Simulation summary

| compound | case | method | remark | log10 uptake rate ratio (bare Si to SiO2) at 400 °C | log10 uptake rate ratio (bare Si to SiO2) at 500 °C | log10 uptake rate ratio (bare Si to SiO2) at 600 °C |
|---|---|---|---|---|---|---|
| clean silicon (100) with p(2×2) buckled dimers versus amorphous SiO2 with OH groups at a density of 4.1 nm⁻² | initial uptake of GeH4 with no inhibitor, p_precursor = 10 Pa | transition-state theory on optB88-vdW//r2SCAN+rVV10 (no better than guessing on published processes) | r2SCAN+rVV10 missed its lab check on sticking probabilities; first steps on ideal surfaces, not a film's selectivity; one patch of a glass that a learned potential made; the reference surface relaxed to a lower form; the slab has a lower form; this approach missed its lab check on selectivity; uptake on bare Si may be too low | 10.0 | 8.7 | 7.1 |